DFT results

Within r²SCAN, SC16 GaAs (+2.25% biaxial (111) strain at constant perpendicular cell length) is found to have a mean nearest-neighbour distance of 2.428 Å, a smallest first-neighbour distance of gallium of 2.420 Å and a largest Ga–ligand distance in the first coordination shell of 2.564 Å. Within r²SCAN, AgCu2Al (space group I-4m2) is found to have a lattice constant a of 3.737 Å, a c lattice constant of 7.792 Å, a D_calc of 7.995 g/cm3 and a mean nearest-neighbour distance of 2.642 Å. Within PET-OMat-S (machine-learned potential), RhSc3S6 (space group R-3, No. 148) is found to have a single-crystal elastic constant C44 of 55.97 GPa, a maximum zone-centre vibrational frequency of the computational cell of 348.3 cm^-1, a VRH Poisson's ratio of 0.228, a polycrystalline longitudinal elastic wave velocity v_l of 6.014 km/s, a S-wave velocity of the polycrystalline material of 3.571 km/s and a Debye temperature from elastic constants of 434.0 K. Within HSE06, Sn4Te5 (space group I4/m, No. 87) is found to have a volume of 32.6 Å^3/atom.